B1WC run on Ba4SSe3 in Cmmm, -1.2% biaxial strain in the (100) plane finished: computed minimum vertical band gap = 2.861 eV